Calculated properties

r2SCAN meta-GGA predicts that Co2 Ir1 Nb1 in Amm2 has an electronic DOS in a window of about ±0.2 eV centered on the Fermi energy of 0.732 states/eV per atom. DFT-LDA gives Hf2 Nb1 Se2 Te4 in P3m1 (biaxially strained by +3% in the (0001) plane) an electronic DOS in a window of about ±0.2 eV centered on the Fermi energy of 0.414 states/eV per atom. SCAN+rVV10 predicts that ordered Sn0.5Ge0.25Si0.25 in R-3m has an electronic DOS in a window of about ±0.2 eV centered on the Fermi energy of 0.129 states/eV per atom. v2-sregTM gives Co3 Si2 in R-3m (at the lattice parameters of Co3Ge2) an electronic DOS in a window of about ±0.2 eV centered on the Fermi energy of 0.746 states/eV per atom, a spin polarization ratio near the Fermi energy of -48.52 % and a maximum local spin moment of 0.528 Bohr magnetons. SCAN predicts that C4 Mo1 V5 in P4/m has an electronic DOS in a window of about ±0.2 eV centered on the Fermi energy of 0.449 states/eV per atom. PBEsol+SOC gives EuSrTi2O6 in I-42m (at 4 GPa) an electronic DOS in a window of about ±0.2 eV centered on the Fermi energy of 0.811 states/eV per atom, a maximum local spin moment of 6.377 Bohr magnetons and a maximum absolute local orbital moment of 0.560 Bohr magnetons. DFT-LDA predicts that Co1 Pd1 Zn6 in P4/mmm (at p = 20 GPa) has an electronic DOS in a window of about ±0.2 eV centered on the Fermi energy of 0.456 states/eV per atom. HISS+SOC gives B4 V1 W1 in Pmmm an electronic DOS in a window of about ±0.2 eV centered on the Fermi energy of 0.284 states/eV per atom. DFT (PBEsol) predicts that PtAg4In in P-6m2 has an electronic DOS in a window of about ±0.2 eV centered on the Fermi energy of 0.350 states/eV per atom. GAM gives Mo1 Ni3 in Pmmm an electronic DOS in a window of about ±0.2 eV centered on the Fermi energy of 1.148 states/eV per atom, an average electron speed at the Fermi level of 2.556 10⁵ m/s and an energy per atom referenced to the Pmmn structure of 72.92 meV per atom. TM predicts that S2 Se4 Sn1 Ta2 in P3m1 has an electronic DOS in a window of about ±0.2 eV centered on the Fermi energy of 0.541 states/eV per atom. optPBE-vdW gives Mo1 U2 in I4/mmm an electronic DOS in a window of about ±0.2 eV centered on the Fermi energy of 2.476 states/eV per atom and an average electron speed at the Fermi level of 1.994 10⁵ m/s. DFT (PBEsol) gives Nb5 W4 in I4/mmm (biaxially strained by -1% in the (001) plane) an electronic DOS in a window of about ±0.2 eV centered on the Fermi energy of 0.741 states/eV per atom, an elastic strain energy of 4.863 meV per atom and an avg. in-plane stress (+ = tension) of -4.017 GPa. DFT (PBEsol) predicts that Cr3 Ge2 V3 in Pmm2 (+4.5% shear, axes [010] and [001]) has an electronic DOS in a window of about ±0.2 eV centered on the Fermi energy of 0.480 states/eV per atom, an elastic strain energy of 9.298 meV per atom and a shear stress σs of 5.404 GPa. OFR2 predicts that ordered HfAuAl1.5Ga0.5 in Fmmm has an electronic DOS in a window of about ±0.2 eV centered on the Fermi energy of 0.381 states/eV per atom. DFT-LDA predicts that BaZnAlGa2 in Imm2 has an electronic DOS in a window of about ±0.2 eV centered on the Fermi energy of 0.345 states/eV per atom.